crystal, symmetry, case, theory, calculated smallest direct gap [eV], measured
Sc₃BN₄, Pm, P = 3 GPa, optB86b-vdW, 0.981, -
CuAu-ordered Ga2PAs, P-4m2, -1.6% biaxial strain in the (001) plane, PBE+D3, 0.915, "GaP0.5As0.5 (alloy, F-43m): smallest direct gap = 2.04 eV (polycrystal, 1e+17 carriers per cm³, 300 K, electroreflectance)"
LaScAl₂O₆, P4/mmm, P = 20 GPa, MS2, 3.018, -
CsNaF₂, R3̄m, +1.5% biaxial strain parallel to (0001), PBE, 5.368, -
ZrSi₂O₆, C222, -, PBE, 5.289, -
Al₆P₅As, Cm, -, r2SCAN+D3(BJ), 2.207, -
Y₂ScGaN₄, R3m, -, PBEsol, 1.300, -
TaNbO₅, C2/m, -, HSE06@PBE, 3.711, -
AlB3N4, C2/m, +1% biaxial strain in the (001) plane, PBE0@PBE, 4.895, -
Al₄PAs₃, Pmm2, +2.25% biaxial strain parallel to (001), GW (G₀W₀@PBE), 1.805, -
ScYSi₂O₇, C2, in the ScInSi₂O₇ lattice, HSE06, 6.874, -
Al₂GaP₂As, P3m1, -, GW (G₀W₀@PBE), 2.124, -
tetragonal zirconium(IV) oxide, -, -, GW (G₀W₀@PBE), 5.667, "ZrO2 (tetragonal, P42/nmc): smallest direct gap = 5.87 eV (film, nanostructure, 5 nm layers in Al2O3 nanolaminate, Al2O3 absorption subtracted, optical transmission and reflection)"
sulvanite copper tantalum sulfide, -, -, HSE06, 3.252, -
wurtzite zinc monoselenide, -, uniaxial [0001] strain of +0.8%, mBJ, 2.661, "unstrained ZnSe (wurtzite, P63mc): band gap = 2.83 eV (300 K, direct)"
Ca₃GeS, Imma, -, HSE06, 1.118, -